At the GGA-PBEsol level, Ba2Pd6GaAs (R-3m) (-1.5% uniaxial strain along [0001], other dimensions held) (remark: doubtful: the average over energy may be far from the value at the Fermi level itself, and can even change the other way) shows a DOS near E_F (about ±0.2 eV) of 0.310 states/eV per atom.
At the r2SCAN+SOC level, MoVSnS6 (P3m1) shows a DOS near E_F (about ±0.2 eV) of 0.288 states/eV per atom, a maximum local spin moment of 1.294 Bohr magnetons and a largest single-atom μ_orb (magnitude) of 0.018 Bohr magnetons.
At the HSE level, Ti2Cu3 (I4/mmm) shows a DOS near E_F (about ±0.2 eV) of 0.408 states/eV per atom, a spin polarization around the Fermi energy of -13.88 % and a maximum local spin moment of 0.616 Bohr magnetons.
According to r²SCAN, Mn2NbZr2 (Immm) has a DOS near E_F (about ±0.2 eV) of 0.793 states/eV per atom, a G_VRH of 53.40 GPa, an aggregate Young's modulus Y (VRH) of 143.8 GPa, a ν (Hill average) of 0.346, a longitudinal wave velocity of the polycrystalline aggregate of 5.530 km s⁻¹ and a polycrystalline shear wave velocity of 2.681 km s⁻¹.
At the r2SCAN+rVV10 level, NiIrMo (P2_1/m) shows a DOS near E_F (about ±0.2 eV) of 0.726 states/eV per atom.
According to TM, Sn3AgAu3 (Cm) ((100) in-plane biaxial strain of +0.5%) has a DOS near E_F (about ±0.2 eV) of 0.361 states/eV per atom and a mean biaxial stress (tension positive) of 0.529 GPa.
According to GGA-PBEsol, Bi4Hf5 (I4/m) has a DOS near E_F (about ±0.2 eV) of 0.997 states/eV per atom, an elastic tensor component C11 of 76.40 GPa, an elastic tensor component C12 of 67.27 GPa, an elastic tensor component C13 of 48.31 GPa, an elastic tensor component C33 of 106.0 GPa and an elastic tensor component C44 of 38.13 GPa.
At the HSE level, MoZrS2Te2 (P-6m2) shows a DOS near E_F (about ±0.2 eV) of 0.444 states/eV per atom.
According to HSE, SnCo4U (F-43m) (uniaxially strained by +1.5% along [111], zero transverse strain) has a DOS near E_F (about ±0.2 eV) of 0.537 states/eV per atom, an energy difference ΔE with respect to the unstrained lattice of 2.979 meV per atom and a uniaxial stress σ (positive in tension) of 4.669 GPa.
According to BLYP, ordered Sr0.25Ca0.75Ni (P3m1) has a DOS near E_F (about ±0.2 eV) of 0.772 states/eV per atom, a spin polarization around the Fermi energy of 4.60 % and a maximum local spin moment of 0.141 Bohr magnetons.
According to r²SCAN, Ni3PtSiGe (P-6m2) has a DOS near E_F (about ±0.2 eV) of 0.571 states/eV per atom.
According to r²SCAN, Ti5Si (R32) (external pressure of 2.5 GPa) has a DOS near E_F (about ±0.2 eV) of 0.787 states/eV per atom.
According to LAK, ZnTi2N MAX phase has a DOS near E_F (about ±0.2 eV) of 0.451 states/eV per atom.
According to vdW-DF3-opt2, HfSnPtTe6 (P3m1) has a DOS near E_F (about ±0.2 eV) of 0.394 states/eV per atom.
At the r²SCAN level, CrHf4C2N3 (I4mm) (in the Ti4CrC2N3 lattice) shows a DOS near E_F (about ±0.2 eV) of 0.300 states/eV per atom, a spin polarization around the Fermi energy of 31.98 % and a maximum local spin moment of 1.959 Bohr magnetons.
At the LDA level, LaPtAuIn2 (P4/nmm) shows a DOS near E_F (about ±0.2 eV) of 0.638 states/eV per atom.
According to r²SCAN, V2La2C3 (C2/m) has a DOS near E_F (about ±0.2 eV) of 0.594 states/eV per atom.
According to GGA-PBEsol, Pd2NiSi4 (C2/m) (+1.6% uniaxial strain along [100]) (remark: doubtful: it relaxed to a cell whose proportions differ from the given one's by over 8%) has a DOS near E_F (about ±0.2 eV) of 0.335 states/eV per atom, an energy difference ΔE with respect to the unstrained lattice of 0.917 meV per atom and a uniaxial stress σ (positive in tension) of 1.166 GPa.
According to v2-sregTM, Ga2Co2Se5 (P-3m1) (external pressure of 3 GPa) (remark: doubtful) has a DOS near E_F (about ±0.2 eV) of 0.229 states/eV per atom.
At the r²SCAN level, Zn3Fe3Mn2 (Pmmm) shows a DOS near E_F (about ±0.2 eV) of 0.563 states/eV per atom, a spin polarization around the Fermi energy of -50.48 % and a maximum local spin moment of 3.475 Bohr magnetons.
At the PBEsol+D3(BJ) level, Na2LiF6 (P321) (remark: doubtful: a missing or small moment may come from starting with too little spin, or none) shows a DOS near E_F (about ±0.2 eV) of 1.826 states/eV per atom.
At the PBEsol+SOC level, PuSi2 (P6/mmm) (remark: not the ground state) shows a DOS near E_F (about ±0.2 eV) of 1.806 states/eV per atom, a maximum local spin moment of 4.293 Bohr magnetons and a largest single-atom μ_orb (magnitude) of 2.292 Bohr magnetons.
At the r2SCAN+SOC level, Ag4TiMg (Cmmm) shows a DOS near E_F (about ±0.2 eV) of 0.440 states/eV per atom.
At the r2SCAN+rVV10 level, Mo3Co2NiSi3 (P3m1) (+1% uniaxial strain along [1-100]) shows a DOS near E_F (about ±0.2 eV) of 0.523 states/eV per atom, an energy difference ΔE with respect to the unstrained lattice of 0.350 meV per atom and a uniaxial stress σ (positive in tension) of 0.970 GPa.